Computed values

CaAg2SnS4 (I-42m) | PET-OMAD-S (machine-learned potential) | atomic volume 24.6 Å3/atom
BSF (Amm2, #38) | SevenNet-l3i5+D3(BJ) (machine-learned potential) | atomic volume 18.7 Å3/atom